Simulation summary

Task: estimate the PBEsol + Boltzmann transport with a constant mean free path result for InMg3 (P6_3/mmc, #194) (r2SCAN lattice parameters and atomic positions) (remark: the same calculation in r2SCAN missed its lab check; the mean Hall coefficient's sign depends on the scattering that is assumed).
Answer: apparent carrier density from the size of the mean Hall coefficient at 295 K 3.27 ×10²² cm⁻³ and Hall mobility at 295 K per nm of mean free path 1.89 cm²/(V s)

Q: What does B2GP-PLYP-D3(BJ)//ωB97X-D3(BJ) give for the gas-phase DEA channel Co(SiH3)(CO)4 + e⁻ → Co(SiH3)(CO)3⁻ + CO (remark: not checked against measurements; the double hybrid and the other functionals disagree; spin-contaminated)?
A: The thermochemical threshold energy at 0 K is 1.43 eV.

Task: estimate the DFT-r2SCAN result for an O atom (bonded to 3 In and 1 Zn; 3.77 Å from the defect) at interstitial H (charge -1; as H on metal; nearest metals Ga at 1.8 Å, In at 1.8 Å, Zn at 2.9 Å, In at 3.0 Å and In at 3.3 Å) in amorphous indium gallium zinc oxide with an atomic ratio of In:Ga:Zn = 3:1:2 (remark: not checked against measurements; a learned potential made the glass; usually not the lowest form at this charge; without the cell's charged background, about 0.2 eV higher per unit of positive charge; with the core hole its sign may differ).
Answer: initial-state O 1s binding-energy shift (relative to its element's mean in the defect-free film) 0.44 eV and initial-state O 1s binding-energy shift (relative to the same atom without the defect) 0.02 eV

Q: What does transition-state theory on HSE06-D3(BJ)//r2SCAN+rVV10 give for tetrakis(dimethylamido)titanium adsorbed on a full inhibitor layer of bis(dimethylamino)dimethylsilane (bound by SiMe2(NMe2)2 + H* → SiC4H12N* + C2H7N; 2.0 per nm²) on amorphous TiO2 with 4.1 OH per 100 Å² of surface (cell footprint 1.46 nm²) (remark: not checked against measurements; one patch of a glass that a learned potential made; with estimated vibrations)?
A: The Arrhenius activation energy of molecular desorption (250 °C) is 0.88 eV, the log10 of the rate constant of molecular desorption in s⁻¹ (150 °C) is 8.4, the log10 of the rate constant of molecular desorption in s⁻¹ (250 °C) is 10.4 and the log10 of the rate constant of molecular desorption in s⁻¹ (350 °C) is 11.7.

Q: What does CCSD(T)//ωB97X-D3(BJ) give for the gas-phase DEA channel HfF4(NH3) + e⁻ → HfF4⁻ + NH3 (remark: not checked against measurements)?
A: The thermochemical threshold energy at 0 K is 0.62 eV.

Q: What does RPBE//PBE0-D3(BJ) give for the gas-phase reaction Pt(acac)2 → Pt(acac)(CH3) + CH3C(O)CHCO (acac: acetylacetonate) (remark: the same calculation in ωB97M-V missed its lab check on main-group barriers; the saddle lies below the separated products; a bond opens before this saddle, over an unknown barrier)?
A: The activation enthalpy at 298 K (one step) is 169.3 kJ/mol.

Task: estimate the DFT-r2SCAN result for the bcc Mo(110)/melt-quenched W2N/bcc Mo(110) junction with a W2N thickness of about 10 Å (min. energy over 3 small samples, stack read from bottom to top, orientation relationship: close-packed rows parallel) (remark: this method missed its lab check; a learned potential made the glass; the film has reacted with the leads).
Answer: rigid work of separation (at the weakest rigid cut) 5.06 J/m², relaxed work of separation (at the weakest rigid cut) 3.84 J/m², rigid work of separation (between the lower Mo and the W2N) 5.16 J/m² and rigid work of separation (between the W2N and the upper Mo) 5.69 J/m²

Q: What does r2SCAN+rVV10 give for one Ar atom in glassy Al2SiO5 (single-cell bottleneck in a ring containing 5 aluminum and 5 oxygen atoms, center-to-nearest-atom distance 1.04 Å in the pristine glass, closest approach 2.46 Å between Ar and O) (remark: a learned potential made the glass; bonds of the glass change)?
A: The length of the hop over the barrier is 6.3 Å, the largest net move of an atom of the glass in the hop over the barrier is 0.5 Å, the barrier of that single hop from its shallower side (at coarser settings) is 1.56 eV and the barrier of that single hop from its deeper side (at coarser settings) is 2.14 eV.